Calculated properties

Task: estimate the HISS result for the (010) surface of InGa2Al2P5 (Cm) (7.8 Å film).
Answer: electron affinity 3.9 eV

Task: estimate the HSE12s result for the (010) surface of TiSi (Cmcm) (14.0 Å film).
Answer: density of states within about 0.2 eV of the Fermi level 0.582 states/eV per atom

Q: What does r2SCAN+D3(BJ) give for a neutral Xe interstitial in LiZnCl3 (C2/m) (30-atom cell, from the pure elements)?
A: The formation energy is 2.0 eV.

Task: estimate the r2SCAN meta-GGA result for Sc substituting for W in a sheet of WSe2 (8.33% Sc).
Answer: height between the outermost atoms 3.319 Å, mean distance from the doped site to its 6 nearest neighbours 2.650 Å and change in area per atom 2.693 %

Task: estimate the HSE12 result for Y2IrSi (Amm2).
Answer: computed band gap 0.0 eV

Task: estimate the HSE06 hybrid DFT result for a substitutional silicon impurity at the palladium site (site 1 of 2) in alpha-NbPd3 (3.7% Si).
Answer: density of states within about 0.4 eV of the Fermi level 0.362 states/eV per atom

Task: estimate the MS2 result for a freestanding sheet of LiO2Cl.
Answer: ionization energy 5.4 eV

Task: estimate the HSE06 hybrid DFT result for a neutral Sn vacancy in Y6GaSn2 (P-62m) (27-atom cell, from the pure elements) (remark: doubtful: it includes the strain energy of another functional's geometry).
Answer: formation energy 3.2 eV

Q: What does r2SCAN meta-GGA give for a substitutional aluminum impurity at the tin site in a sheet of WSnS4 (1 in 6) (remark: doubtful: the cells may differ in a second way, such as a distortion that only some of them made, so their differences needn't come from the stated change)?
A: The work function is 5.9 eV.

Task: estimate the r2SCAN meta-GGA result for Hf3NbO (R-3m).
Answer: lattice constant a 6.264 Å, lattice constant c 7.678 Å, density 12.30 g/cm³, mean distance to the nearest neighbour 2.399 Å and mean distance from Nb to its 12 nearest neighbours 3.133 Å

Task: estimate the optPBE-vdW result for the (010) monoclinic double perovskite Sr2ScNbO6 surface (5.7 Å film).
Answer: computed smallest direct gap 2.911 eV

Task: estimate the DFT (PBEsol) result for a substitutional gold impurity at the aluminum site in calcium titanate-type MgAl2O4 (1 in 12).
Answer: computed widest gap near the Fermi level 2.661 eV and computed gap between filled and empty levels 0.445 eV

Q: What does DFT-LDA give for a neutral tellurium antisite on the sulfur site (next to 3 Hf) in HfSnS2Te2 (P3m1) (24-atom cell, from the pure elements) (remark: doubtful: it includes the strain energy of another functional's geometry)?
A: The formation energy is 1.2 eV.

Q: What does HSE06 hybrid DFT give for the (100) Sr2Ca2Bi2S surface (I4/mmm) (5.2 Å film) (remark: doubtful: it includes the strain energy of another functional's geometry)?
A: The surface energy is 0.4 J/m².

Q: What does HSE06 hybrid DFT give for the (001) HfNbAg surface (P4/nmm) (9.6 Å film)?
A: The computed band gap is 0.0 eV.

Task: estimate the HSE06 hybrid DFT result for the (11-20) KRhSe2 surface (R3m) (5.7 Å film).
Answer: computed band gap 0.4 eV

Task: estimate the r2SCAN+SOC result for a substitutional germanium impurity at the platinum site in L12 Pt3Sn (1 in 24) (remark: doubtful: it includes the strain energy of another functional's geometry).
Answer: substitution energy 1.8 eV

Task: estimate the DFT (PBEsol) result for Pt3Pd2Zn4 (P-3m1).
Answer: elastic constant C33 302.1 GPa, elastic constant C44 52.70 GPa, Poisson's ratio (Hill average) 0.373, longitudinal speed of sound in a polycrystal 4.347 km/s, transverse speed of sound in a polycrystal 1.956 km/s and elastic Debye temperature 272.4 K

Q: What does PET-MAD-S 1.6 (machine-learned potential) give for Au substituting for In in D019 Ti3In (P63/mmc) (1 in 6)?
A: The substitution energy is 0.0 eV.

Task: estimate the HSE06 hybrid DFT result for a (101)-cut slab of Ta4PtNi (about 8 Å thick).
Answer: computed band gap 0.0 eV

Q: What does vdW-DF-C09 give for the (10-11) Cu3Si2 surface (R-3m) (6.9 Å film) (remark: doubtful: it includes the strain energy of another functional's geometry)?
A: The surface energy is 1.7 J/m².

Task: estimate the MS0 result for a substitutional bismuth impurity at the tellurium site (site 1 of 5) in Hf3ZrSe3Te5 (P3m1) (1 in 20).
Answer: density of states within about 0.4 eV of the Fermi level 0.212 states/eV per atom

Q: What does HLE17 give for a neutral vacant copper site in CuAsSe (Pnma) (24-atom cell)?
A: The density of states within about 0.4 eV of the Fermi level is 0.227 states/eV per atom.

Task: estimate the DFT (PBEsol) result for the (100) orthorhombic RuB2 surface (5.7 Å film).
Answer: density of states within about 0.2 eV of the Fermi level 0.364 states/eV per atom